Calculations on wurtzite zinc selenide (-1% biaxial strain in the (0001) plane) with optB88-vdW yield an energy relative to the unstrained cell of 1.544 meV/atom and a mean in-plane stress, positive in tension of -1.153 GPa.
Calculations on monoclinic TiSnS4 in Pc, No. 7 (+1.2% biaxial strain in the (001) plane) with PBEsol yield an energy relative to the unstrained cell of 1.228 meV/atom and a mean in-plane stress, positive in tension of 1.073 GPa.